Calculated properties

| Compound | Case | Theory | Remark | Result |
|---|---|---|---|---|
| coherent Ir(111)/Ru(0001) interface doped with P | one solute atom per 0.77 nm², matched at 1:1 surface cells, rotated by 0°, Ru strained by 0.5% and 0.5% | PBEsol | not checked against measurements; an idealized interface, with no sites tried inside the Ru | minimum segregation energy over all sites, relative to a substitutional site in bulk Ir (negative if bound) -0.06 eV |
| Al impurity at the coincidence interface of (111)-oriented Ir and (0001)-oriented Ti | one solute atom per 1.02 nm², matched at 16:13 surface cells, rotated by 13.9°, Ti strained by 2.7% and 2.7% | RPBE | not checked against measurements; an idealized interface, with no sites tried inside the Ti; the interface's composition is only metastable; a lower structure may exist | minimum segregation energy over all sites, relative to a substitutional site in bulk Ir (negative if bound) -0.04 eV |
| Mg at the fcc Ir Σ7 (321)[1̄11] symmetric tilt GB | substituting for Ir 3.5 Å from the boundary plane, one solute atom per 0.83 nm² | r²SCAN | this method missed its lab check | dopant or impurity segregation energy, bulk Ir substitutional site as zero (negative if trapped) -0.16 eV |
| chromium at the coincidence-lattice interface of iridium (111) with the titanium-terminated (111) face of TiN | substituting on the most open Ir site, one solute atom per 1.02 nm², matched at 16:13 surface cells, rotated by 13.9°, TiN strained by 0.8% and 0.8% | r²SCAN | not checked against measurements; an idealized interface, with no sites tried inside the TiN | dopant or impurity segregation energy, bulk Ir substitutional site as zero (negative if trapped) 1.02 eV |
| Al at the coincidence interface of Ir(111) with Al-terminated α-Al2O3(0001) | one solute atom per 0.77 nm², matched at 3:1 surface cells, rotated by 30°, Al2O3 strained by -1.1% and -1.1% | r²SCAN | not checked against measurements; an idealized interface, with no sites tried inside the Al2O3; the cell's two interfaces act on each other across the thin layer | minimum segregation energy over all sites, relative to a substitutional site in bulk Ir (negative if bound) -0.96 eV |
| Ru at the coincidence interface of Ir(111) with Ta-terminated WC-type TaN(0001) | substituting on the most open Ir site, one solute atom per 1.02 nm², matched at 16:13 surface cells, rotated by 13.9°, TaN strained by 2.7% and 2.7% | r²SCAN | not checked against measurements; an idealized interface, with no sites tried inside the TaN | dopant or impurity segregation energy, bulk Ir substitutional site as zero (negative if trapped) 0.28 eV |
| F at the Ir(111)/N-terminated wurtzite AlN(0001̄) coincidence interface | one solute atom per 0.77 nm², matched at 4:3 surface cells, rotated by 30°, AlN strained by 1% and 1% | RPBE | not checked against measurements; an idealized interface, with no sites tried inside the AlN | minimum segregation energy over all sites, relative to a substitutional site in bulk Ir (negative if bound) -3.06 eV |
| Ge segregant at the O-terminated Ir(111)/SiO₂(0001) coincidence interface (SiO₂ as α-quartz) | one solute atom per 0.83 nm², matched at 13:4 surface cells, rotated by 13.9°, SiO2 strained by -0.4% and -0.4% | PBEsol | not checked against measurements; an idealized interface, with no sites tried inside the SiO2; the partner has distorted; may depend strongly on the coverage | minimum segregation energy over all sites, relative to a substitutional site in bulk Ir (negative if bound) -1.76 eV |